Calculated properties

[LAK on r2SCAN geometries] amorphous In-Ga-Zn oxide (In:Ga:Zn = 1:2:1), In atom (bonded to 5 O at 2.09 to 2.39 Å), defect-free, quenched sample 2 (remark: such values missed their lab check, which had only other elements; a learned potential made the glass): nuclear quadrupole interaction constant C_Q(¹¹⁵In) = -210 MHz
[HSE06 on r2SCAN geometries] amorphous In-Ga-Zn oxide (In:Ga:Zn = 1:3:2), In atom (bonded to 5 O; 3.58 Å from the defect) at interstitial H (charge -1; as H on metal; nearest metals Zn at 1.7 Å, In at 1.8 Å, Ga at 2.8 Å, In at 3.2 Å and Zn at 3.2 Å) (remark: such values missed their lab check, which had only other elements; a learned potential made the glass; the structure isn't a minimum in HSE06; usually not the lowest form at this charge): nuclear quadrupole interaction constant C_Q(¹¹⁵In) = 158 MHz